Calculated properties

WMoS2Se2 [Pm] / SevenNet-l3i5+D3(BJ) (machine-learned potential) / lowest optical phonon at the zone centre (negative if imaginary): 98.96 cm⁻¹
trigonal Ga3P2As [P3m1], constrained to the Al3P2As lattice / DFT (LDA) / lowest optical phonon at the zone centre (negative if imaginary): 63.53 cm⁻¹
hexagonal ordered Hf0.5Zr0.5 [P-6m2], biaxially strained by +1% in the (0001) plane / DFT (PBEsol) / lowest optical phonon at the zone centre (negative if imaginary): 82.86 cm⁻¹
orthorhombic ordered Sn0.5Ge0.5O2 [Cmmm] / MACE-MPA-0 (machine-learned potential) / lowest optical phonon at the zone centre (negative if imaginary): 123.2 cm⁻¹